Calculated properties

crystal & symmetry & system & method & conduction band minimum below the vacuum level [eV] & measured \\
\hline
rock-salt PbSe & Fm-3m & (001) surface, 12.4 Å film & HSE06 & 3.3 & PbSe (Fm-3m): electron affinity 4.2 eV \\